Calculated properties

1. Mo adatom on Ir(100): RPBE (remark: the same calculation in r2SCAN+rVV10 missed its lab check on barriers) surface migration energy by the hopping mechanism, easiest direction 1.252 eV, exchange-mechanism migration barrier of the adatom at the surface 0.889 eV
2. a single Ru adatom on Ru(0001) with a quarter monolayer of N: RPBE (remark: not checked against measurements; functionals disagree on its spin; the added element's arrangement is assumed) surface migration energy by the hopping mechanism, easiest direction 0.260 eV